Crystal  Space group  Functional  Bulk modulus B [GPa]
Pt2AgCu3  #123  EAM (force field)  149